Relaxed structures from a DFT study of the etch step (*Ge)GeF3 + *Ge-F → *Ge + *Ge + GeF4(g) (GeF4 leaving, with a neighbour's F; once the site has reacted with 2 F2) on Ge(110), with one F on each top Ge atom

They can include metastable forms, forms that only their symmetry keeps from distorting, and reference structures, such as a clean host or a free molecule. Many lattices were held, and may come from another functional. Learned potentials proposed many of the starting structures, and made any amorphous part.

A slab (16 F, 60 Ge and 12 H atoms), relaxed in r2SCAN+rVV10 with the first 24 atoms held:
88
Lattice="11.9997 0 0 0 11.3135 0 0 0 25" pbc="T T F"
H 2 0.518 6
H 6 0.518 6
H 10 0.518 6
H 0 3.724 6
H 4 3.724 6
H 8 3.724 6
H 2 6.175 6
H 6 6.175 6
H 10 6.175 6
H 0 9.381 6
H 4 9.381 6
H 8 9.381 6
Ge 2 1.414 7.253
Ge 6 1.414 7.253
Ge 10 1.414 7.253
Ge 0 2.828 7.253
Ge 4 2.828 7.253
Ge 8 2.828 7.253
Ge 2 7.071 7.253
Ge 6 7.071 7.253
Ge 10 7.071 7.253
Ge 0 8.485 7.253
Ge 4 8.485 7.253
Ge 8 8.485 7.253
Ge 2.004 0.009 9.244
Ge 9.987 0.018 9.244
Ge 4.01 4.24 9.238
Ge 11.995 4.223 9.237
Ge 1.99 5.63 9.205
Ge 6.012 5.649 9.235
Ge 10.007 5.65 9.249
Ge 4.003 9.913 9.224
Ge 8.002 9.907 9.238
Ge 11.987 9.927 9.218
Ge 6.002 0.018 9.273
Ge 8.003 4.228 9.255
Ge 1.955 7.097 11.134
Ge 0.001 2.804 11.234
Ge 6.022 7.078 11.216
Ge 3.987 8.433 11.155
Ge 8.038 8.465 11.21
Ge 11.988 8.529 11.203
Ge 2.023 1.417 11.254
Ge 5.996 1.429 11.31
Ge 9.992 1.407 11.264
Ge 8.001 2.843 11.289
Ge 4.001 2.86 11.263
Ge 10.03 7.055 11.259
Ge 1.91 5.713 13.111
Ge 11.991 4.219 13.214
Ge 3.953 4.427 13.151
Ge 3.971 9.744 13.183
Ge 8.064 9.805 13.244
Ge 0.04 9.936 13.21
Ge 5.988 11.101 13.16
Ge 2.075 11.298 13.248
Ge 10.003 0 13.276
Ge 7.957 4.294 13.265
Ge 10.015 5.651 13.285
Ge 5.998 5.763 13.274
F 5.614 2.422 14.719
Ge 1.97 7.038 15.131
Ge 0.099 2.793 15.203
Ge 3.95 3.061 15.156
Ge 3.946 8.394 15.244
Ge 0.053 8.516 15.183
Ge 2.113 1.426 15.253
Ge 10.081 1.409 15.297
Ge 10.118 7.093 15.293
Ge 6.041 7.152 15.339
Ge 8.116 8.425 15.291
Ge 8.409 3.198 15.428
Ge 5.953 0.283 15.536
F 9.545 4.444 15.951
F 7.485 0.814 16.145
F 5.985 9.959 16.179
F 2.017 5.824 16.385
F 3.467 9.532 16.477
F 0.138 9.617 16.523
F 4.765 0.943 16.602
F 0.193 3.785 16.625
F 4.273 3.889 16.618
F 8.482 9.478 16.627
F 10.206 0.406 16.698
F 2.012 0.538 16.731
F 7.229 3.399 16.659
F 6.108 6.018 16.651
F 10.397 6.535 16.917

A slab (16 F, 60 Ge and 12 H atoms), relaxed in r2SCAN+rVV10 with the first 24 atoms held:
88
Lattice="11.9997 0 0 0 11.3135 0 0 0 25" pbc="T T F"
H 2 0.518 6
H 6 0.518 6
H 10 0.518 6
H 0 3.724 6
H 4 3.724 6
H 8 3.724 6
H 2 6.175 6
H 6 6.175 6
H 10 6.175 6
H 0 9.381 6
H 4 9.381 6
H 8 9.381 6
Ge 2 1.414 7.253
Ge 6 1.414 7.253
Ge 10 1.414 7.253
Ge 0 2.828 7.253
Ge 4 2.828 7.253
Ge 8 2.828 7.253
Ge 2 7.071 7.253
Ge 6 7.071 7.253
Ge 10 7.071 7.253
Ge 0 8.485 7.253
Ge 4 8.485 7.253
Ge 8 8.485 7.253
Ge 9.993 0.012 9.244
Ge 4.001 4.245 9.229
Ge 11.99 4.244 9.246
Ge 1.995 5.647 9.233
Ge 6.009 5.639 9.213
Ge 4.005 9.91 9.227
Ge 7.997 9.9 9.241
Ge 11.99 9.904 9.233
Ge 1.994 11.312 9.231
Ge 6.004 0.017 9.252
Ge 8.004 4.229 9.259
Ge 9.993 5.663 9.26
Ge 2.006 1.433 11.211
Ge 9.988 1.438 11.242
Ge 4.035 2.799 11.189
Ge 1.981 7.071 11.227
Ge 6.021 7.078 11.176
Ge 4.003 8.453 11.2
Ge 11.986 8.483 11.222
Ge 5.994 1.317 11.325
Ge 0.001 2.844 11.259
Ge 7.953 2.806 11.264
Ge 9.997 7.053 11.291
Ge 8.01 8.501 11.255
Ge 3.982 4.27 13.141
Ge 4.155 9.974 13.131
Ge 1.977 5.651 13.229
Ge 5.974 5.658 13.153
Ge 0.012 9.949 13.174
Ge 7.853 10.004 13.192
Ge 2.071 11.271 13.154
Ge 9.956 11.287 13.194
Ge 7.961 4.239 13.279
Ge 11.991 4.181 13.335
Ge 9.997 5.649 13.342
Ge 5.989 0.282 13.584
Ge 4.004 8.344 14.922
Ge 2.165 1.295 15.19
Ge 3.927 2.999 15.211
Ge 1.932 7.145 15.23
Ge 6.023 7.066 15.156
Ge 7.966 8.525 15.151
Ge 11.983 8.581 15.184
Ge 10.027 1.263 15.27
Ge 0.096 2.639 15.308
Ge 9.992 7.197 15.31
Ge 8.433 3.133 15.468
F 5.572 2.536 15.578
F 9.797 4.249 15.769
F 9.987 0.047 16.517
F 2.4 0.127 16.473
F 3.599 4.127 16.478
F 6.007 5.949 16.492
F 5.126 10.132 16.545
F 0.152 9.637 16.561
F 7.253 0.669 16.677
F 0.289 3.614 16.735
F 1.892 6.225 16.698
F 7.734 9.427 16.663
F 7.594 3.445 16.933
F 10.015 6.546 16.921
Ge 6.02 11.211 17.551
F 4.887 1.083 17.978
F 6.55 10.438 18.949

A slab (12 F, 59 Ge and 12 H atoms), relaxed in r2SCAN+rVV10 with the first 24 atoms held:
83
Lattice="11.9997 0 0 0 11.3135 0 0 0 25" pbc="T T F"
H 2 0.518 6
H 6 0.518 6
H 10 0.518 6
H 0 3.724 6
H 4 3.724 6
H 8 3.724 6
H 2 6.175 6
H 6 6.175 6
H 10 6.175 6
H 0 9.381 6
H 4 9.381 6
H 8 9.381 6
Ge 2 1.414 7.253
Ge 6 1.414 7.253
Ge 10 1.414 7.253
Ge 0 2.828 7.253
Ge 4 2.828 7.253
Ge 8 2.828 7.253
Ge 2 7.071 7.253
Ge 6 7.071 7.253
Ge 10 7.071 7.253
Ge 0 8.485 7.253
Ge 4 8.485 7.253
Ge 8 8.485 7.253
Ge 3.993 4.269 9.2
Ge 11.984 4.253 9.24
Ge 1.989 5.658 9.233
Ge 6.014 5.661 9.242
Ge 0.009 9.883 9.25
Ge 4.01 9.897 9.227
Ge 2.003 11.301 9.227
Ge 6.015 11.303 9.23
Ge 8.001 4.229 9.254
Ge 9.975 5.675 9.25
Ge 8.006 9.89 9.258
Ge 10.007 11.309 9.253
Ge 3.997 2.84 11.149
Ge 2.003 1.401 11.214
Ge 5.977 1.412 11.207
Ge 0.013 2.826 11.224
Ge 0.01 8.446 11.245
Ge 4.012 8.46 11.201
Ge 10.013 1.406 11.261
Ge 8.001 2.809 11.26
Ge 2.03 7.026 11.26
Ge 6.021 7.064 11.252
Ge 9.969 7.102 11.254
Ge 7.961 8.579 11.342
Ge 4.103 4.093 13.233
Ge 0.07 4.239 13.224
Ge 6.019 5.622 13.245
Ge 10.043 5.654 13.228
Ge 3.947 9.899 13.158
Ge 1.919 11.263 13.196
Ge 9.996 0.019 13.292
Ge 5.762 0.224 13.336
Ge 8.038 4.24 13.263
Ge 2.111 5.588 13.274
Ge 11.942 9.832 13.254
Ge 7.859 10.092 13.374
Ge 4.553 2.104 14.705
Ge 2.274 1.33 15.188
F 7.309 1.428 15.191
Ge 0.341 2.826 15.214
Ge 5.997 7.077 15.215
Ge 9.978 7.081 15.219
Ge 4.032 8.501 15.158
Ge 10.354 1.43 15.288
Ge 8.374 2.852 15.284
Ge 2.075 7.065 15.25
Ge 0.026 8.394 15.266
Ge 7.979 8.498 15.259
F 5.28 2.778 16.132
F 9.872 5.912 16.516
F 4.159 9.644 16.475
F 2.078 0.288 16.569
F 0.277 3.926 16.565
F 2.221 6.02 16.638
F 5.922 6.023 16.6
F 0.072 9.464 16.637
F 10.211 0.361 16.651
F 7.906 3.649 16.729
F 7.988 9.447 16.72

A slab (12 F, 59 Ge and 12 H atoms), relaxed in r2SCAN+rVV10 with the first 24 atoms held:
83
Lattice="11.9997 0 0 0 11.3135 0 0 0 25" pbc="T T F"
H 2 0.518 6
H 6 0.518 6
H 10 0.518 6
H 0 3.724 6
H 4 3.724 6
H 8 3.724 6
H 2 6.175 6
H 6 6.175 6
H 10 6.175 6
H 0 9.381 6
H 4 9.381 6
H 8 9.381 6
Ge 2 1.414 7.253
Ge 6 1.414 7.253
Ge 10 1.414 7.253
Ge 0 2.828 7.253
Ge 4 2.828 7.253
Ge 8 2.828 7.253
Ge 2 7.071 7.253
Ge 6 7.071 7.253
Ge 10 7.071 7.253
Ge 0 8.485 7.253
Ge 4 8.485 7.253
Ge 8 8.485 7.253
Ge 1.994 0.002 9.234
Ge 9.989 0.015 9.244
Ge 4 4.239 9.23
Ge 11.99 4.244 9.246
Ge 1.997 5.646 9.23
Ge 6.005 5.634 9.211
Ge 4.006 9.914 9.231
Ge 7.997 9.902 9.231
Ge 11.989 9.907 9.23
Ge 6.006 0.022 9.259
Ge 8.003 4.227 9.262
Ge 9.993 5.659 9.26
Ge 2.006 1.437 11.215
Ge 9.983 1.442 11.241
Ge 4.039 2.799 11.195
Ge 1.981 7.071 11.222
Ge 6.02 7.079 11.171
Ge 4.006 8.457 11.207
Ge 8.015 8.49 11.226
Ge 11.981 8.476 11.212
Ge 5.995 1.312 11.344
Ge 7.946 2.813 11.274
Ge 11.995 2.846 11.26
Ge 9.996 7.043 11.293
Ge 3.988 4.28 13.142
Ge 7.859 9.983 13.148
Ge 1.964 5.637 13.213
Ge 5.967 5.686 13.164
Ge 0.013 9.943 13.159
Ge 4.162 9.976 13.159
Ge 2.069 11.266 13.152
Ge 9.955 11.273 13.179
Ge 11.971 4.18 13.336
Ge 7.947 4.251 13.293
Ge 9.983 5.663 13.366
Ge 6.022 0.271 13.613
Ge 3.971 8.316 14.914
Ge 7.954 8.577 15.148
Ge 2.148 1.298 15.182
Ge 3.912 2.997 15.202
Ge 1.905 7.127 15.202
Ge 6.019 7.097 15.183
Ge 11.971 8.585 15.173
Ge 10.011 1.246 15.258
Ge 0.075 2.631 15.306
Ge 9.967 7.224 15.335
Ge 8.41 3.11 15.467
F 5.525 2.474 15.608
F 9.743 4.245 15.81
F 2.435 0.147 16.47
F 9.951 0.06 16.529
F 3.587 4.128 16.468
F 6.031 5.932 16.478
F 7.684 9.629 16.517
F 0.172 9.667 16.525
F 0.264 3.602 16.735
F 1.859 6.2 16.666
F 7.558 3.307 16.941
F 10.015 6.559 16.937

A slab (12 F, 59 Ge and 12 H atoms), relaxed in r2SCAN+rVV10 with the first 24 atoms held:
83
Lattice="11.9997 0 0 0 11.3135 0 0 0 25" pbc="T T F"
H 2 0.518 6
H 6 0.518 6
H 10 0.518 6
H 0 3.724 6
H 4 3.724 6
H 8 3.724 6
H 2 6.175 6
H 6 6.175 6
H 10 6.175 6
H 0 9.381 6
H 4 9.381 6
H 8 9.381 6
Ge 2 1.414 7.253
Ge 6 1.414 7.253
Ge 10 1.414 7.253
Ge 0 2.828 7.253
Ge 4 2.828 7.253
Ge 8 2.828 7.253
Ge 2 7.071 7.253
Ge 6 7.071 7.253
Ge 10 7.071 7.253
Ge 0 8.485 7.253
Ge 4 8.485 7.253
Ge 8 8.485 7.253
Ge 10.007 0.007 9.244
Ge 8.001 4.234 9.246
Ge 3.998 4.257 9.214
Ge 1.997 5.658 9.231
Ge 6.01 5.655 9.231
Ge 8.018 9.894 9.247
Ge 11.995 9.889 9.235
Ge 1.993 11.309 9.233
Ge 6.004 11.284 9.212
Ge 11.992 4.246 9.251
Ge 9.985 5.669 9.268
Ge 3.99 9.892 9.253
Ge 1.998 1.404 11.232
Ge 5.992 1.434 11.17
Ge 10.013 1.417 11.249
Ge 3.987 2.83 11.185
Ge 2.007 7.046 11.236
Ge 6.008 7.069 11.223
Ge 11.995 8.45 11.21
Ge 0.008 2.846 11.269
Ge 8.012 2.832 11.262
Ge 9.99 7.047 11.313
Ge 4.006 8.475 11.258
Ge 7.989 8.513 11.27
Ge 5.852 11.176 13.025
Ge 4.061 4.293 13.139
Ge 11.993 9.838 13.2
Ge 2.01 11.211 13.167
Ge 10.019 11.288 13.227
Ge 0.043 4.245 13.298
Ge 7.975 4.259 13.261
Ge 2.035 5.686 13.279
Ge 6.023 5.734 13.264
Ge 7.98 9.927 13.32
Ge 10.009 5.659 13.378
Ge 3.939 9.701 13.408
F 5.399 1.343 14.393
Ge 4.065 2.631 14.94
Ge 2.067 1.264 15.188
Ge 10.113 1.344 15.248
Ge 2.236 7.175 15.232
Ge 0.118 8.434 15.194
Ge 0.117 2.743 15.265
Ge 8.31 2.983 15.34
Ge 5.795 7.167 15.251
Ge 7.899 8.429 15.279
Ge 10.028 7.206 15.351
Ge 4.012 8.825 15.791
F 6.991 2.286 16.206
F 4.623 3.222 16.448
F 8.843 4.269 16.375
F 2.143 5.943 16.485
F 5.97 5.934 16.491
F 0.182 9.651 16.457
F 2.299 0.258 16.593
F 10.032 0.276 16.618
F 7.787 9.585 16.592
F 0.128 3.754 16.678
F 10.19 6.407 16.886
